Simulation summary

With r2SCAN, we obtain for Ba₃Cu₄As₄ (barium copper arsenide) [C2/m] a 4p-projected electron count per As site in the occupied bands of 4.4 and a mean energy of the filled arsenic 4p states measured from the Fermi level of -3.27 eV. Calculations on CaAg₂TiF₈ (calcium silver titanium fluoride) [P2/m] with r2SCAN yield a volume of 15 Å³ per atom. With r²SCAN+rVV10, we obtain for CsEuAsS₃ [P2₁/c] a band gap pressure coefficient of -39.8 meV/GPa, a calculated band gap volume deformation potential of 1.02 eV, a calculated dE_g^dir/d ln V of 0.75 eV, a relative change in magnetic moment per unit volumetric strain, (dM/M)/(dV/V) of 0.01 and an inverse volume compressibility of 25.6 GPa. Calculations on CsPd(SO₄)₂ [P1̄] with r²SCAN shifted to the HSE06 gap yield a refractive index in the long-wavelength limit of 2.36, a high-frequency relative permittivity of 5.56, a refractive index at a wavelength of 589 nm of 1.50, a Δn (long-wavelength limit) of 1.171, an optical birefringence at 589 nm of 2.013 and a threshold energy for direct absorption of 1 per micrometer of 1.28 eV. With r2SCAN, we obtain for CaMoNiP₂ (calcium molybdenum nickel phosphide) [I4̄m2] a density of states at the Fermi level of 0.42 per eV per atom. Calculations on Ba4Pu3O10 [I4/mmm] with r2SCAN yield a magnetic moment per atom of 0.0 μB/atom. With r2SCAN, we obtain for intermetallic Dy₃Ga₂ [I4/mcm] an average Bader charge of Dy of 1.30 e and an average Bader charge of Ga of -1.95 e. With r²SCAN+rVV10 shifted to the HSE06 gap, we obtain for RbMnP (rubidium manganese phosphide) [P4/nmm] a calculated E_onset − E_g of 0.03 eV, a threshold energy for direct absorption of 10 per micrometer of 2.40 eV, a direct optical absorption coefficient α at λ = 589 nm of 3.4 per μm and a maximum theoretical PV efficiency for a 0.5-micrometer-thick absorber (direct absorption only) of 22.9 %. With r²SCAN+rVV10, we obtain for C₁₈H₂₀Cl₆N₂Si₂ [P1̄] an energy above the hull (EAH) of 148 meV/atom, a cohesive energy per atom of 4.72 eV/atom and a crystallographic density D_x of 1.54 g/cc. With r2SCAN, we obtain for intermetallic MgCuIn₂ [Cmcm] (remark: metallic, and in good metals electrons carry most of the heat) a ratio of bulk to shear moduli (K/G) of 2.43, a compressional wave velocity of 3.97 km/s, a sound velocity v_T (shear mode) of 2.05 km/s, an average sound speed v_avg of 2.29 km/s, a Debye temperature (Θ_D) of 251 K and a minimum lattice thermal conductivity of 0.61 W/mK. Calculations on Ge2P2S6 [Pc] with r²SCAN+rVV10 yield a ratio of bulk to shear moduli (K/G) of 1.46, a compressional wave velocity of 3.41 km/s, a sound velocity v_T (shear mode) of 2.04 km/s, an average sound speed v_avg of 2.26 km/s, a Debye temperature (Θ_D) of 237 K and a minimum lattice thermal conductivity of 0.52 W/mK. With r2SCAN, we obtain for K₄Y₃ScSe₈ (potassium yttrium scandium selenide) [R3̄m] a r2SCAN gap without SOC of 2.07 eV. With r2SCAN, we obtain for L12 LaPd₃ [Pm3̄m] a density of states at the Fermi level of 0.23 per eV per atom. Calculations on xenotime-type ErAsO₄ with r2SCAN yield an electron band mass of 0.46 m_e. With r²SCAN+U, we obtain for Mg₃₀CoAlO₃₂ (magnesium cobalt aluminum oxide) [P4/mmm] an average Bader volume per Mg atom of 4.4 Å³, an average Bader volume per Co atom of 10.9 Å³, an average Bader volume per Al atom of 3.3 Å³ and an average Bader volume per O atom of 13.9 Å³. With r2SCAN, we obtain for Sc5Ge2As [I4/mcm] a volume of 20 Å³ per atom. Calculations on Ba₅V₂O₄S₈ [Cmce] with r²SCAN shifted to the HSE06 gap yield a refractive index n_a at 589 nm of 2.66, a refractive index n_b at 589 nm of 2.38 and a real part of the refractive index for E ∥ c at 589 nm of 2.21. With r2SCAN, we obtain for intermetallic BaIrCuGa [R3m] an absorption cross section per unit volume of a small sphere in water from 400 to 700 nm of 20 μm²/μm³ and an absorption cross section per unit volume of a small sphere in water from 700 to 1350 nm of 5.9 μm²/μm³. With r2SCAN, we obtain for intermetallic La₂Co [R3̄m] an unscreened Drude plasma frequency ħω_p of 4.28 eV, a minimum unscreened ħω_p over polarizations of 3.52 eV, a lowest plasmon energy of 10.07 eV, a solar absorptance at zero transmittance of 41 %, a T_vis of a 10 nm film of 20 % and a width of the hyperbolic frequency range of 0.00 eV. With r2SCAN, we obtain for La2PtAu3Sn4 [P-4m2] a crystallographic density D_x of 10.6 g/cc. With HSE06, we obtain for CsTb2Ag3Te5 [Cmcm] (remark: 4f levels left out) a calculated band gap of 1.6 eV. Calculations on Hg₂In₂ClF [Pmc2₁] with r²SCAN+rVV10 yield an average Bader charge of Hg of -0.11 e, an average Bader charge of In of 0.89 e, an average Bader charge of Cl of -0.72 e and an average Bader charge of F of -0.82 e. Calculations on HfRh7As2 [I4/mmm] with r2SCAN yield a 4p-projected electron count per As site in the occupied bands of 3.3 and a mean energy of the filled arsenic 4p states measured from the Fermi level of -5.27 eV. Calculations on Cs2KMoCl6 [Fm-3m] with r²SCAN+U+rVV10 yield an electron density-of-states effective mass of 1.8 m_e, an effective conduction band density of states (300 K) of 6.2e+19 cm^-3, a splitting between the lowest CB and the next like-spin CB of 0.09 eV, a hole mass of 3.6 m_e, a valence band DOS mass of 4.3 m_e and an effective DOS N_v (T = 300 K) of 2.2e+20 cm^-3.